We ran HSE06 on V$_\text{O}$–V$_\text{O}$ in hafnon (hafnium orthosilicate) (global-minimum configuration found for each charge state) (remark: not checked against measurements) and found that its hydrostatic strain-induced shift in formation energy for charge state q = +4 at ΔV/V = -1.5%, with E$_{F}$ at the valence band maximum is 115 meV, its hydrostatic strain-induced shift in formation energy for charge state q = +4 at ΔV/V = +1.5%, with E$_{F}$ at the valence band maximum is -128 meV, its change in defect formation energy at -2% biaxial strain in the (001) plane for charge state +4, with the Fermi level at the VBM is 169 meV, its change in defect formation energy at +2% biaxial strain in the (001) plane for charge state +4, with the Fermi level at the VBM is -242 meV, its change in defect formation energy at -1% strain under uniaxial stress along [100] for charge state +4, most favorable orientation, Fermi level at the VBM is 52 meV and its change in defect formation energy at +1% strain under uniaxial stress along [100] for charge state +4, most favorable orientation, Fermi level at the VBM is -69 meV.
We ran HSE06 on Ti$_\text{Hf}$–N$_\text{O}$ in monoclinic hafnium dioxide (space group P2$_{1}$/c) (global-minimum configuration found for each charge state) (remark: the supercell may bias an open shell's anisotropy; not checked against measurements) and found that its hydrostatic strain-induced shift in formation energy for charge state q = +2 at ΔV/V = -1.5%, with E$_{F}$ at the valence band maximum is -53 meV, its hydrostatic strain-induced shift in formation energy for charge state q = +2 at ΔV/V = +1.5%, with E$_{F}$ at the valence band maximum is 38 meV, its change in defect formation energy at -2% biaxial strain in the (001) plane for charge state +2, with the Fermi level at the VBM is -314 meV, its change in defect formation energy at +2% biaxial strain in the (001) plane for charge state +2, with the Fermi level at the VBM is 134 meV, its change in defect formation energy at -1% strain under uniaxial stress along [100], charge state +2, Fermi level at the VBM is -56 meV and its change in defect formation energy at +1% strain under uniaxial stress along [100], charge state +2, Fermi level at the VBM is 56 meV.
When V$_\text{Si}$–Ga$_\text{Si}$ in zinc-blende Si$_{0.5}$Ge$_{0.5}$ (space group F-43m) (ordered phase of the alloy, minimum-energy defect configuration at each q) is calculated with HSE06 (remark: not checked against measurements), the hydrostatic strain-induced shift in formation energy for charge state q = 0 at ΔV/V = -1.5% is -79 meV, the hydrostatic strain-induced shift in formation energy for charge state q = 0 at ΔV/V = +1.5% is 50 meV, the strain-induced change in formation energy of the defect in charge state 0, most favourable orientation, (001) biaxial strain of +2% is -52 meV, the E$_{form}$(ε = -1%) − E$_{form}$(ε = 0), uniaxial σ ∥ [110], q = 0, lowest-energy orientation is -140 meV and the E$_{form}$(ε = +1%) − E$_{form}$(ε = 0), uniaxial σ ∥ [110], q = 0, lowest-energy orientation is -25 meV.
We ran HSE06 on H$_\text{i}$–Na$_\text{Zn}$ in zinc(II) oxide (global-minimum configuration found for each charge state) (remark: not checked against measurements) and found that its hydrostatic strain-induced shift in formation energy for charge state q = 0 at ΔV/V = -1.5% is 127 meV, its hydrostatic strain-induced shift in formation energy for charge state q = 0 at ΔV/V = +1.5% is -129 meV, its E$_{form}$(ε$_{biax}$ = -2%) − E$_{form}$(ε$_{biax}$ = 0), (001) plane, q = 0 is 157 meV, its E$_{form}$(ε$_{biax}$ = +2%) − E$_{form}$(ε$_{biax}$ = 0), (001) plane, q = 0 is -198 meV, its E$_{form}$(ε = -1%) − E$_{form}$(ε = 0), uniaxial σ ∥ [100], q = 0, lowest-energy orientation is 19 meV and its E$_{form}$(ε = +1%) − E$_{form}$(ε = 0), uniaxial σ ∥ [100], q = 0, lowest-energy orientation is -35 meV.
When V$_\text{C}$–N$_\text{C}$ in carbon (space group Fd-3m) (global-minimum configuration found for each charge state) is calculated with HSE06, the hydrostatic strain-induced shift in formation energy for charge state q = -1 at ΔV/V = -1.5%, with E$_{F}$ at the valence band maximum is -9 meV, the hydrostatic strain-induced shift in formation energy for charge state q = -1 at ΔV/V = +1.5%, with E$_{F}$ at the valence band maximum is -2 meV, the strain-induced change in formation energy of the defect in charge state -1 with the Fermi level at the valence band maximum, most favourable orientation, (001) biaxial strain of -2% is -226 meV, the strain-induced change in formation energy of the defect in charge state -1 with the Fermi level at the valence band maximum, most favourable orientation, (001) biaxial strain of +2% is -314 meV, the change in defect formation energy at -1% strain under uniaxial stress along [110] for charge state -1, most favorable orientation, Fermi level at the VBM is -106 meV and the change in defect formation energy at +1% strain under uniaxial stress along [110] for charge state -1, most favorable orientation, Fermi level at the VBM is -111 meV.
When H$_\text{i}$–N$_\text{C}$ in 3C-silicon carbide (global-minimum configuration found for each charge state) is calculated with HSE06 (remark: the pair may not be bound; not checked against measurements), the hydrostatic strain-induced shift in formation energy for charge state q = +2 at ΔV/V = -1.5%, with E$_{F}$ at the valence band maximum is -12 meV, the hydrostatic strain-induced shift in formation energy for charge state q = +2 at ΔV/V = +1.5%, with E$_{F}$ at the valence band maximum is 10 meV, the strain-induced change in formation energy of the defect in charge state +2 with the Fermi level at the valence band maximum, most favourable orientation, (001) biaxial strain of -2% is 113 meV, the strain-induced change in formation energy of the defect in charge state +2 with the Fermi level at the valence band maximum, most favourable orientation, (001) biaxial strain of +2% is 255 meV, the change in defect formation energy at -1% strain under uniaxial stress along [110] for charge state +2, most favorable orientation, Fermi level at the VBM is 109 meV and the change in defect formation energy at +1% strain under uniaxial stress along [110] for charge state +2, most favorable orientation, Fermi level at the VBM is 50 meV.
When V$_\text{O}$–F$_\text{O}$ in alpha-quartz silicon dioxide (global-minimum configuration found for each charge state) is calculated with HSE06 (remark: the supercell may bias an open shell's anisotropy; not checked against measurements), the hydrostatic strain-induced shift in formation energy for charge state q = 0 at ΔV/V = -1.5% is -5 meV, the hydrostatic strain-induced shift in formation energy for charge state q = 0 at ΔV/V = +1.5% is 9 meV, the E$_{form}$(ε$_{biax}$ = -2%) − E$_{form}$(ε$_{biax}$ = 0), (001) plane, q = 0 is -3 meV, the E$_{form}$(ε$_{biax}$ = +2%) − E$_{form}$(ε$_{biax}$ = 0), (001) plane, q = 0 is 25 meV, the E$_{form}$(ε = -1%) − E$_{form}$(ε = 0), uniaxial σ ∥ [100], q = 0, lowest-energy orientation is -35 meV and the E$_{form}$(ε = +1%) − E$_{form}$(ε = 0), uniaxial σ ∥ [100], q = 0, lowest-energy orientation is -17 meV.
When V$_\text{N}$–V$_\text{B}$ in boron nitride (space group F-43m) (global-minimum configuration found for each charge state) is calculated with HSE06 (remark: not checked against measurements), the hydrostatic strain-induced shift in formation energy for charge state q = 0 at ΔV/V = -1.5% is 137 meV, the hydrostatic strain-induced shift in formation energy for charge state q = 0 at ΔV/V = +1.5% is -151 meV, the strain-induced change in formation energy of the defect in charge state 0, most favourable orientation, (001) biaxial strain of -2% is 179 meV, the strain-induced change in formation energy of the defect in charge state 0, most favourable orientation, (001) biaxial strain of +2% is -404 meV, the E$_{form}$(ε = -1%) − E$_{form}$(ε = 0), uniaxial σ ∥ [110], q = 0, lowest-energy orientation is 4 meV and the E$_{form}$(ε = +1%) − E$_{form}$(ε = 0), uniaxial σ ∥ [110], q = 0, lowest-energy orientation is -149 meV.